crystal; space group; case; method; phonon frequency at which cumulative κ_lat reaches 50% of the total [cm^-1]; phonon frequency at which cumulative κ_lat reaches 90% of the total [cm^-1]
NaCl-type MnN; -; absolute temperature 300 K; r2SCAN; 136; 297
Ba2ScGaSe5; Cmc21; at 600 K; r²SCAN+rVV10; 37; 106
HfSrO3; R-3; absolute temperature 300 K; r2SCAN; 49; 132
La2CoCrO6; P21/c; at 600 K; r²SCAN+U; 62; 292
PbFCl-type CaHCl; P4/nmm; absolute temperature 300 K; r2SCAN; 121; 185
SrNaAs; P-62m; absolute temperature 300 K; r²SCAN+rVV10; 57; 116
BiAlO3; R-3; at 300 K; r²SCAN+rVV10; 45; 266
CdK4As2; R-3m; absolute temperature 300 K; r²SCAN+rVV10; 31; 77